DFT results

Task: estimate the r2SCAN with HSE06 band edges result for Nb on Zr's site in Ca2ZrTiSi2O10 (space group P-1) (remark: further charges may be stable).
Answer: emission linewidth at 300 K for hole capture by the 0 charge state 0.65 eV

Q: What does r²SCAN give for Ti4Sr3BaO12(100) surface (space group #107) (terminated by half a plane of Ti4O8, with BaSr3O4 beneath)?
A: The perpendicular relaxation of the outermost titanium atoms away from the slab's central plane is -0.10 Å.

Task: estimate the r²SCAN result for the (201) surface of YCuSe2 (space group C2/m) (ending in CuSe over Y).
Answer: perpendicular relaxation of the outermost copper atoms away from the slab's central plane -0.40 Å and perpendicular relaxation of the outermost selenium atoms away from the slab's central plane 0.06 Å

Q: What does r2SCAN with HSE06 band edges give for a Mg atom occupying a Ga lattice site in Al3GaN4 (space group #8) (remark: further charges may be stable)?
A: The no. of unpaired e⁻ (charge 0) is 1 and the no. of unpaired e⁻ (charge -1) is 0.00.

Task: estimate the HSE result for migration of the Pd interstitial in 3C-silicon carbide (q = +1, unpaired electrons: 1).
Answer: ΔEm for 3D migration 1.52 eV

Q: What does r²SCAN give for CdCu2SiSe3S(010) surface (space group #8) (Cu-terminated, with Se beneath)?
A: The perpendicular relaxation of the outermost copper atoms away from the slab's central plane is -0.74 Å.

Q: What does r²SCAN give for a neutral Ta vacancy in TaRuSi (space group Ima2) (site 4b at 0.25 0.22 0.36, Ta-rich)?
A: The E_form is 1.2 eV.

Q: What does r2SCAN+U give for the (10-14) surface of ZnMn3O7 (space group R-3) (ending in O over O and Mn, from the bulk band edges)?
A: The ionisation energy is 7.9 eV.

Task: estimate the HSE result for an interstitial Cu atom in SnPF7 (space group #1).
Answer: (3+/2+) thermodynamic transition level above the valence band edge 0.42 eV, (3+/2+) thermodynamic transition level below the conduction band edge 5.82 eV, (2+/+) thermodynamic transition level above the valence band edge 1.57 eV, (2+/+) thermodynamic transition level below the conduction band edge 4.67 eV, (+/−) thermodynamic transition level above the valence band edge 4.31 eV and (+/−) thermodynamic transition level below the conduction band edge 1.94 eV

Q: What does r²SCAN give for the As–P complex (As(Te)–P(Te)) in zinc blende cadmium telluride (space group #216) (remark: a lower state of As_Te–P_Te(+1) may be missing)?
A: The (2+/+) thermodynamic transition level above the valence band edge is -0.13 eV and the (+/2−) thermodynamic transition level above the valence band edge is 0.22 eV.

Q: What does r2SCAN+rVV10 give for a chemically disordered alloy of GexRu1−xTe (x = 0.633) (space group #160) (remark: The cell didn't keep the structure that is given, since its atoms moved up to 1.5 Å from their sites, so its values are those of a distorted form)?
A: The formation energy per atom is 0.1 eV atom⁻¹.

Q: What does r2SCAN with HSE06 band edges give for interstitial H in RbZnBe3F9 (space group P-6c2) (in the growth that favours it most) (remark: further charges may be stable)?
A: The ΔHf (EF = E_VBM + Eg/2) is 1.66 eV.